CsRbTlInTe2 (space group Pm) was studied in PBEsol+D3(BJ) (remark: doubtful: it includes the strain energy of another functional's geometry), where its mixing energy relative to Cs₂TlInTe₂ and Rb₂TlInTe₂ in the Pm structure equals -3.045 meV atom⁻¹.